{"compound": "K3YLu2Te6", "space_group": "C2/m", "method": "HSE06", "longitudinal speed of sound in a polycrystal [km/s]": 3.246, "transverse speed of sound in a polycrystal [km/s]": 1.901, "elastic Debye temperature [K]": 191.7}